First-principles data

chromium tantalum selenide CrTaSe5 in P2_1/m, #11, (100)-oriented surface by r2SCAN+rVV10 => surface energy 0.23 J/m2
TiAl3-type Ga3Nb, dilute Tl dopant by r2SCAN => heat of solution of Tl on Nb's site 3.70 eV, heat of solution of Tl on Nb's site at saturation 3.70 eV, change of volume by one atom of Tl on Nb's site 18.3 Å³, binding energy of Tl on Nb's site with a vacancy -0.22 eV
cesium phosphide Cs3P2 in C2/c, #15, (011)-oriented surface by r2SCAN+rVV10 => work function 1.66 eV
Ba2Cu2HfSe5 in C2/m, (51-3) surface by r2SCAN => surface energy 0.37 J/m2
lutetium cobalt aluminum germanide Lu2CoAl4Ge2 in I4/mmm, #139, (001)-oriented surface, no spin by r2SCAN => surface energy 1.09 J/m2
intermetallic Co3Ru in Fm-3m, #225 by r2SCAN => formation energy 0.09 eV/atom
intermetallic SrPdIn in Pnma, #62 by r2SCAN+rVV10 => magnetic moment 0.00 μB/atom
magnesium cadmium oxide MgCd7O8 in P3m1, #156 by r2SCAN => volume 15.6 Å³/atom
Hf3CBi in Cmcm, #63 by r2SCAN => formation energy -0.58 eV/atom
beryllium telluride (BeTe) in F-43m, #216 by r2SCAN+rVV10 => shear modulus 43 GPa, Young's modulus 104 GPa
Cu4ZrTe4 in I-42m, (101) surface by r2SCAN+rVV10 => surface energy 0.60 J/m2
Zn8ZrSn15O40 in Cm by r2SCANh => volume 13.0 Å³/atom
intermetallic Y12Cu5In in Immm, #71, (100)-oriented surface by r2SCAN => surface energy 1.12 J/m2
Sr5Ge2N6 in C2/c by the study of doping limits (r2SCAN, against HSE06's band edges) => n-type doping limit below the conduction-band bottom -0.37 eV, p-type doping limit above the valence-band top 0.93 eV, higher doping limit 0.93 eV
iron cobalt germanide Fe3Co4Ge in P4/mmm, #123 by r2SCAN => largest atomic moment 3.15 μB, magnetisation 1.99 T, size of the spin polarisation at Fermi level 28 %, lead of parallel spins over the best other order 191 meV per magnetic atom
copper hafnium oxide CuHf15O32 in P1, #1 by r2SCAN (remark: the magnetic order is undecided) => largest atomic moment 1.00 μB, magnetisation 0.07 T, lead of parallel spins over the best other order 0.0 meV per magnetic atom